formula; space group; case; method; near-Fermi-level density of states (DOS, window half-width ≈ 0.2 eV) [states/eV per atom]
TiIrSi2(010) surface; P21/m, monoclinic; 8.0 Å film; PBE; 0.648
Ta2BP; -; film, in (11-20) orientation,, about 8 Å thick (on the ordered crystal's own axes), with Al for the outermost B; WC; 0.621
Ni2B; I4/mcm, tetragonal; -; WC; 0.606
SnGe(11-20) surface; P63/mmc, hexagonal; 9.7 Å film; PBEsol; 0.532